Computed values

Ta4NiP(101) surface (P4/mcc), 7.6 Å film; r²SCAN+rVV10; workfunction 4.32 eV
NiAs-type magnesium selenide (P63/mmc); DFT-LDA (remark: doubtful: it includes the strain energy of another functional's geometry); E_f -1.28 eV/atom; vs lab value: MgSe (rocksalt, Fm-3m): formation enthalpy = -272.3 kJ/mol (298 K)
YRhGe(110) surface (Pnma), 7.2 Å film; HSE06 hybrid DFT; workfunction 3.68 eV
KPtO6I (P312); MACE-MPA-0 (machine-learned potential); incompressibility 47 GPa